formula & symmetry & method & remark & energy of mixing from In3GaAl2N6 and In3GaSc2N6 in the Cm structure [meV/atom] \\
\hline
In3GaScAlN6 & Cm & WC & doubtful: it includes the strain energy of another functional's geometry & 0.005 \\